First-principles data

Task: estimate the r2SCAN on r2SCAN+rVV10 geometries result for intact adsorbed SiHMe3 on hydroxylated monoclinic ZrO<sub>2</sub>(-111) surface (4.5 bridging OH/nm²) (adsorption density 0.75 nm⁻²).
Answer: adsorbate-induced VL shift vs. the surface before adsorption -0.33 eV